Calculated properties

RbCaSbI₆ (P312) by HSE06 → lattice constant a 7.964 Å, lattice constant c 8.158 Å, density 3.738 g/cm³, mean distance to the nearest neighbour 3.121 Å